| Formula | Case | Functional | Remark | Result |
|---|---|---|---|---|
| bare W(110) | reaction [C5H14NSi]* + Y(MeCp)3 → MeCp* + [C5H14NSi]Y(MeCp)2* (Y(MeCp)3 = tris(methylcyclopentadienyl)yttrium) at a full inhibitor layer of (dimethylamino)trimethylsilane (bound by SiMe3(NMe2) → SiC5H14N* + ½ H2; 2.0 per nm²), 1.48 nm² cell | optB88-vdW//r²SCAN+rVV10 | not checked against measurements | ΔE$_{r}$ for forming the adsorbed products from the non-interacting reactants 0.44 eV |
| hydroxylated m-HfO$_{2}$($\bar{1}$11) (2.3 terminal OH/nm², 2.3 bridging OH/nm²) | reaction MoOCl4 → MoOCl3* + Cl*, 1.31 nm² of surface per supercell | HSE06-D3(BJ)//r²SCAN+rVV10 | r2SCAN+rVV10 missed its lab check on barriers; a higher saddle may lie on the way; a lower path may exist; includes a surface proton's move; other bonds change too; the adsorbed molecule has a nearly broken bond | ΔE‡ (from the adsorbed state) 0.56 eV |
| clean (0001) facet of Ru | reaction HfCp(NMe2)3 → C11H22HfN3* + H* (by C-H scission; HfCp(NMe2)3 = (cyclopentadienyl)tris(dimethylamido)hafnium) at a full inhibitor layer of (dimethylamino)dimethyl(octyl)silane (bound by SiMe2(nOct)(NMe2) → SiC12H28N* + ½ H2; 1.9 per nm²), less one molecule per cell,, 1.57 nm² slab cell, gas phase at 10 Pa | transition-state theory on optB88-vdW//r²SCAN+rVV10 | not checked against measurements; assumes that the H is carried off; the reference layer relaxed to a lower form; with estimated vibrations | log10 of the net rate per site in s⁻¹ at 150 °C, ignoring competing reactions -3.2; log10 of the net rate per site in s⁻¹ at 250 °C, ignoring competing reactions -2.9; log10 of the net rate per site in s⁻¹ at 350 °C, ignoring competing reactions -3.5 |
| clean (100)-oriented TiN surface | reaction Ru(cymene)(chd) → Ru(cymene)* + chd* (Ru(cymene)(chd) = (1,3-cyclohexadiene)(p-cymene)ruthenium) at a full inhibitor layer of acetylacetone (enol) (bound by Hacac → C5H7O2* + ½ H2; 3.4 per nm²), less one molecule per cell,, 1.78 nm² of surface per supercell | r²SCAN+rVV10 | not checked against measurements; from a constrained structure, not a true saddle; its electronic state is in doubt | ΔE‡ (from the adsorbed state) 4.88 eV |
| alpha-cristobalite SiO$_{2}$(101) with 4.9 surface hydroxyls per nm² present as single silanols | reaction Mo(PhEt)2 → Mo(PhEt)* + PhEt (Mo(PhEt)2 = bis(ethylbenzene)molybdenum), 1.63 nm² slab cell, gas phase at 10 Pa | transition-state theory on r²SCAN+rVV10 | this method missed its lab check on sticking probabilities; a lower path may exist; the adsorbed product is no minimum; the products lie above the transition state | log10 of the net rate per site in s⁻¹ at 150 °C, ignoring competing reactions -23.9; log10 of the net rate per site in s⁻¹ at 250 °C, ignoring competing reactions -18.6; log10 of the net rate per site in s⁻¹ at 350 °C, ignoring competing reactions -15.0; log10 of the net rate per site in s⁻¹ at 450 °C, ignoring competing reactions -12.6 |
| bare Cu(111) | reaction Si(NCO)4 → Si(NCO)3* + NCO*, 0.88 nm² cell | RPBE//r²SCAN+rVV10 | r2SCAN+rVV10 missed its lab check on barriers; a higher saddle may lie on the way; an unconfirmed saddle | ΔE‡ (from the adsorbed state) 1.62 eV; TS energy relative to separated reactants 2.16 eV |
| clean (110) facet of Mo | reaction C4H10N* → C4H9* + HN* at a full inhibitor layer of butylamine (bound by BuNH2 → C4H10N* + ½ H2; 5.9 per nm²), 1.54 nm² of surface per supercell | transition-state theory on r²SCAN+rVV10 | this method missed its lab check on layers' densities and losses; the products may lie far above their lowest places; the top and products are at different molecules of the layer; with estimated vibrations | log10(k$_{rev}$/s⁻¹) at 250 °C -5.8 |
| native oxide of molybdenum, modeled as amorphous MoO$_{3}$ with 4.1 OH per nm² | reaction [C5H4N]H* + MoO2Cl2 → [C5H4N]MoO2Cl* + HCl at a full inhibitor layer of pyridine (bound by pyridine → C5H4N* + H*; 2.0 per nm²), 1.46 nm² of surface per supercell | HSE06-D3(BJ)//r²SCAN+rVV10 | not checked against measurements; a structure isn't fully relaxed; from a constrained structure, not a true saddle; its electronic state is in doubt; one patch of a glass that a learned potential made | ΔE‡ (from the adsorbed state) 1.28 eV |
| amorphous Al$_{2}$O$_{3}$ surface bearing 7.2 OH groups per nm² | MoOF4 adsorbed on a full inhibitor layer of acetic acid (bound by AcOH + OH* → C2H3O2* + H2O; 5.4 per nm²), 1.11 nm² of surface per supercell | r²SCAN+rVV10 | one patch of a glass that a learned potential made; the reference layer relaxed to a lower form; the slab has a lower form | shortest Mo–O distance between the molecule and an inhibitor (Mo in the molecule, O in the inhibitor) 2.26 angstrom; height of the precursor Mo atom above the topmost heavy atom of the undisturbed layer 1.6 angstrom; net Bader charge on the adsorbed molecule -0.12 e |
| β-Si3N4(0001) with 6.0 OH and 6.0 NH per nm², carrying the product of O-H* + Mo(PhEt)2 → O-Mo(PhEt)(PhEt·H)* | reaction Mo(PhEt)(PhEt·H)* + H2 → Mo(PhEt·H)(H2)* + PhEt (with the co-reactant's H-H bond parted), 1.50 nm² slab cell, gas phase at 10 Pa | transition-state theory on ωB97M-V//r²SCAN+rVV10 | not checked against measurements; a lower path may exist; from a constrained structure, not a true saddle; the products lie above the transition state; the reference surface relaxed to a lower form; the slab has a lower form; the surface rearranged as it relaxed; with estimated vibrations | log10 k$_{fwd}$ (k$_{fwd}$ in s⁻¹, adsorbed reactant) at 250 °C 0.4 |
| wurtzite CoO(0001) with 5.7 bridging OH per nm² (a model of native cobalt oxide) | reaction MoCl5 → MoCl4* + Cl* at a full inhibitor layer of butylphosphonic acid (bound by BuPO3H2 → PC4H10O3* + H*; 2.8 per nm²), less one molecule per cell,, 1.40 nm² slab cell, gas phase at 10 Pa | transition-state theory on optB88-vdW//r²SCAN+rVV10 | not checked against measurements; a surface atom is drawn up, over an unknown barrier; from a constrained structure, not a true saddle; in the adsorbed product the ligand only bridges to the surface; its electronic state is in doubt; the product can fall back, so it assumes a further step that takes 1 s; this method nearly closes the oxide's gap; with estimated vibrations | log10 of the net rate per site in s⁻¹ at 250 °C, ignoring competing reactions 4.1; log10 of the net rate per site in s⁻¹ at 400 °C, ignoring competing reactions 3.6; log10 of the net rate per site in s⁻¹ at 550 °C, ignoring competing reactions 1.5 |